First-principles data

We ran ωB97M-V//ωB97X-D3(BJ) on the dissociation of RuFCl into RuCl and F in the gas phase (remark: not checked against measurements) and found that its ΔE_diss(0 K) is 4.72 eV.
When the gas-phase dissociation HfCl3(OtBu) → HfCl3 + OtBu is calculated with B2GP-PLYP-D3(BJ)//ωB97X-D3(BJ) (remark: not checked against measurements), the ΔE_diss(0 K) is 5.69 eV.
When the gas-phase dissociation LaMe2(OH) → LaMe(OH) + CH3 is calculated with PBE0-D3(BJ)//ωB97X-D3(BJ) (remark: not checked against measurements), the ΔE_diss(0 K) is 2.52 eV.
When the gas-phase dissociation RuO2Br → RuOBr + O is calculated with ωB97M-V//ωB97X-D3(BJ) (remark: not checked against measurements; unsure, as CCSD(T) disagrees; a ground state's spin is unsure), the ΔE_diss(0 K) is 4.62 eV.
When the dissociation of NbF4Cl into NbF3Cl and F in the gas phase is calculated with PBE0-D3(BJ)//ωB97X-D3(BJ) (remark: not checked against measurements), the ΔE_diss(0 K) is 4.99 eV.
We ran PBE0-D3(BJ)//ωB97X-D3(BJ) on the dissociation of V(O)H2 into V(O)H and H in the gas phase (remark: not checked against measurements) and found that its ΔE_diss(0 K) is 2.28 eV.
When the gas-phase dissociation HiPr-fmd → (CH3)2CHNCHNH + iPr (parent molecule: N,N'-diisopropylformamidine) is calculated with PBE0-D3(BJ)//ωB97X-D3(BJ) (remark: not checked against measurements), the ΔE_diss(0 K) is 3.29 eV.
When the gas-phase dissociation MoCpBr → MoBr + Cp is calculated with B2GP-PLYP-D3(BJ)//ωB97X-D3(BJ) (remark: not checked against measurements), the ΔE_diss(0 K) is 4.08 eV.
We ran r2SCAN-D4//ωB97X-D3(BJ) on the gas-phase dissociation SnCl2(OH)2 → SnCl(OH)2 + Cl (remark: not checked against measurements) and found that its ΔE_diss(0 K) is 3.56 eV.
We ran r2SCAN-D4//ωB97X-D3(BJ) on the dissociation of InCl2(OH) into InCl(OH) and Cl in the gas phase (remark: not checked against measurements) and found that its ΔE_diss(0 K) is 3.63 eV.
When the gas-phase dissociation SbO(OH)2 → SbO(OH) + OH is calculated with B2GP-PLYP-D3(BJ)//ωB97X-D3(BJ) (remark: not checked against measurements), the ΔE_diss(0 K) is 1.67 eV.
When the gas-phase dissociation Sc(SiMe3)Cl2 → ScCl2 + SiMe3 is calculated with r2SCAN-D4//ωB97X-D3(BJ) (remark: not checked against measurements), the ΔE_diss(0 K) is 2.18 eV.
We ran B2GP-PLYP-D3(BJ)//ωB97X-D3(BJ) on the gas-phase dissociation Ga(allyl)3 → Ga(allyl)2 + allyl (remark: not checked against measurements) and found that its ΔE_diss(0 K) is 2.48 eV.
We ran B2GP-PLYP-D3(BJ)//ωB97X-D3(BJ) on the gas-phase dissociation nBu → C2H5 + C2H4 (parent molecule: butyl radical) (remark: not checked against measurements) and found that its ΔE_diss(0 K) is 0.91 eV.
When the gas-phase dissociation MoCpMe → MoCp + CH3 is calculated with PBE0-D3(BJ)//ωB97X-D3(BJ) (remark: not checked against measurements), the ΔE_diss(0 K) is 2.98 eV.
We ran B2GP-PLYP-D3(BJ)//ωB97X-D3(BJ) on the gas-phase dissociation TiF4(thf) → TiF3(thf) + F (thf: tetrahydrofuran) (remark: not checked against measurements) and found that its ΔE_diss(0 K) is 5.36 eV.